the aqueous cleavage of the Ga-N bond of Ga(OH)2(H2O)-NHGa(OH)2(H2O) (a cluster model of GaN) by H2O2 (keeping its O-O bond) (3 further explicit waters, etchant at 1 mol/L, a path on which the metal first binds the new group) was studied in ωB97M-V/C-PCM//B3LYP-D4 (remark: this method missed its lab check; the change with temperature is unreliable; the metal has fewer neighbors than in many solids, so may react far more easily than its film; the metal may hold too few waters; ωB97M-V's barriers on metals are below measured ones; forms with a further bridge, which can be much lower, were left out), where its base-10 logarithm of the per-bond Eyring rate in s⁻¹ at 80 °C and an etchant concentration of 1 mol L⁻¹ equals 2.9.
An In atom (neighbours O at 2.07, 2.11, 2.16, 2.25 and 2.37 Å; nearest metal Zn at 3.15 Å; 6.42 Å from the defect) at an O vacancy holding one H (charge 0; as H on metal; the missing O was bonded to 3 Ga; nearest metals Ga at 1.8 Å, Ga at 2.0 Å, Ga at 2.3 Å, In at 2.9 Å and Zn at 3.1 Å) in In-Ga-Zn oxide (amorphous, 1:4:1 metal atomic ratio) was studied in HSE06 on r2SCAN geometries (remark: not checked against measurements; a learned potential made the glass; the structure isn't a minimum in HSE06; this method's Ga and In couplings were 30 to 70% too small in two measured radicals; the isotropic part lacks core polarization; this form is never the stable one in HSE06), where its ¹¹⁵In isotropic hyperfine coupling constant equals 42.4 MHz, its A_min(¹¹⁵In) (hyperfine principal value of smallest magnitude) equals 41.0 MHz, its principal hyperfine parameter A_ii of ¹¹⁵In (second largest in magnitude) equals 41.0 MHz and its principal ¹¹⁵In hyperfine coupling constant of greatest magnitude equals 45.1 MHz.
A defect pair of P-site O and Ga-site Zn in cubic GaP (net spin 1 μB at charge -1 and 0 μB at charge -2) was studied in HSE06 + one-dimensional multiphonon theory (remark: one charge is never the lowest (negative U); the pair isn't bound at some charges; one vibration describes it poorly; depends on where the coupling is taken; such values missed their lab check badly, and real capture can be far faster), where its direct nonradiative multiphonon electron capture cross section at T = 300 K, initial charge state -1 equals 9.4e-16 cm², its direct nonradiative multiphonon electron capture cross section at T = 150 K, initial charge state -1 equals 1.5e-16 cm², its direct nonradiative multiphonon electron capture cross section at T = 450 K, initial charge state -1 equals 1.8e-15 cm², its nonradiative electron capture coefficient at 300 K, direct multiphonon emission, for a center initially in charge state -1 equals 1.8e-08 cm³/s and its local Arrhenius activation energy of the electron-capture cross-section σ_n at about 300 K, trap charge -1 before capture equals 0.05 eV.
the scission by aqueous OH⁻ of the Ta–N bond in a TaO(OH)2-NHTaO(OH)2 cluster modeling the oxidized surface of tantalum nitride (3 further explicit waters, etchant at 1 mol/L, hydrolysis) was studied in r2SCAN-D4/SMD//B3LYP-D4 (remark: this method missed its lab check; includes the metal's uptake of water; the metal may hold too few waters; forms with a further bridge, which can be much lower, were left out), where its Gibbs energy change ΔG for forming the prereaction complex from the separated reactants at 25 °C equals -149.4 kJ mol⁻¹, its free energy barrier to Ta–N bond breaking measured from the isolated reactants at 25 °C equals -121.1 kJ mol⁻¹ and its Gibbs free energy change from the separated reactants to the product complex at 25 °C equals -159.0 kJ mol⁻¹.
Within r2SCAN on r2SCAN+rVV10 geometries, the reaction Si-CH3 + CH3OH → Si-OCH3 + CH4 of one molecule with one Si-CH3 bond in hydrogenated amorphous silicon carbonitride (SiCN:H) with 39% H (modelled as Si36N22C28H54) (at one 1.86 Å bond picked for a low transition state, with the attacked Si bonded to 2 N and 2 C, and the leaving C to 3 H and 1 Si at angles of 110°, 111° and 112° to the bond) (remark: barely checked against measurements; the glass is a bond-switching model; probably about 0.2 eV too low, to judge by coupled cluster on molecules) is found to have a reaction barrier measured from the free molecule and the empty glass of 1.58 eV and a ΔE‡ relative to the molecule's lowest minimum beside the bond of 1.73 eV.
monoclinic P21/c Hf0.5Zr0.5O2 doped with 6.25% Ce on the cation sites (clamped to the polar phase's (001) plane at +1% biaxial strain, in its own lowest orientation, one quasi-random Hf15Zr15Ce2O64 cell) was studied in r²SCAN (remark: not checked against measurements), where its ε_r^S (static, mean) equals 20.6, its out-of-plane static permittivity at fixed strain, long axis along the film normal and twofold axis in plane equals 17.2, its one third of the trace of the optical dielectric tensor equals 4.86, its minimum principal static dielectric constant (clamped, constant strain) equals 16.9, its ε_2^S (static, ε_1^S ≤ ε_2^S ≤ ε_3^S, principal values) equals 22.2 and its highest principal component of the static clamped-strain permittivity equals 22.6.
Methoxo(methyl)bis(methylcyclopentadienyl)hafnium adsorbed on a full inhibitor layer of acetic acid (bound by AcOH + NH2* → C2H3O2* + NH3; 4.3 per nm²) on a-Si3N4 with an areal density of 4.3 per nm² for NH2 and 4.3 per nm² for NH (1.16 nm² cell) was studied in transition-state theory on optB88-vdW//r2SCAN+rVV10 (remark: not checked against measurements; one patch of a glass that a learned potential made; the slab has a lower form; with estimated vibrations), where its Arrhenius E_des for intact molecular desorption at 250 °C equals 1.00 eV, its decadic logarithm of the molecular desorption rate constant in s⁻¹ at 150 °C equals 6.8, its decadic logarithm of the molecular desorption rate constant in s⁻¹ at 250 °C equals 9.1 and its decadic logarithm of the molecular desorption rate constant in s⁻¹ at 350 °C equals 10.7.
2H-WS2 (space group P63/mmc) doped with 2.3×10²¹ cm⁻³ vanadium occupying 12.5% of the tungsten sites (bulk layered crystal, periodic array of neutral dopants, at the undoped r2SCAN+rVV10 lattice, no spin-orbit coupling) was studied in TASK on r2SCAN+rVV10 geometries (remark: not checked against measurements), where its mean energy of the second-lowest majority-spin V d level in the valence band (above the valence band edge) equals -0.630 eV, its bottom of the second-lowest majority-spin V d level in the valence band (above the valence band edge) equals -0.800 eV, its top of the second-lowest majority-spin V d level in the valence band (above the valence band edge) equals -0.050 eV, its filling of the second-lowest majority-spin V d level in the valence band equals 56 % and its share on V of the second-lowest majority-spin V d level in the valence band equals 32 %.
Within LAK on r2SCAN geometries, an O atom (bonded to 5 Zn at 2.01 to 2.13 Å) in amorphous In-Zn-O with In:Zn = 1:5 (defect-free, quenched sample 1) (remark: such values missed their lab check; a learned potential made the glass) is found to have a ¹⁷O QCC (C_Q) of -1.83 MHz.
Within r2SCAN ΔSCF, a defect pair of an O antisite on the N site and a Si vacancy in orthorhombic Si2N2O in Cmc21, No. 36 (charge -3, atom: O with 2 Si at 1.60 Å, part of the defect) (remark: such values missed their lab check) is found to have an O 1s binding energy shift with respect to the pristine bulk of -1.93 eV, an initial-state component of the oxygen 1s XPS chemical shift, referenced to the defect-free host of -2.11 eV and a final-state term of the O 1s CLS (referenced to the defect-free bulk) of 0.18 eV.
Within r2SCAN+rVV10, the reaction Si-CH3 + HCl → Si-Cl + CH4 of one molecule with one Si-CH3 bond in methyl-terminated OSG (SiCOH) with Me/Si ≈ 0.67 (Si27C18O45H54 cell) (at one 1.84 Å bond picked as typical, with the attacked Si bonded to 3 O and 1 C, and the leaving C to 3 H and 1 Si at angles of 107°, 112° and 113° to the bond, with the molecule beside it, before it reacts) (remark: the glass is a bond-switching model) is found to have a partial charge of the attacked silicon from Bader analysis of 3.16 e, a Bader effective charge of the departing C atom of -0.78 e, a net atomic charge of the molecule's Cl from Bader analysis of -0.36 e and a net atomic charge of the transferred H from Bader analysis of 0.34 e.
An O atom (bonded to 1 In and 2 Ga; 2.87 Å from the defect) at an O vacancy (charge +2; the missing O was bonded to 2 In and 1 Ga; nearest metals Ga at 2.0 Å, Ga at 2.4 Å, In at 2.4 Å, In at 3.0 Å and Ga at 3.0 Å) in In-Ga-Zn oxide (amorphous, 1:3:2 metal atomic ratio) was studied in LAK on r2SCAN geometries (remark: such values missed their lab check; a learned potential made the glass; includes a lasting rearrangement of the glass), where its ¹⁷O QCC (C_Q) equals 4.54 MHz.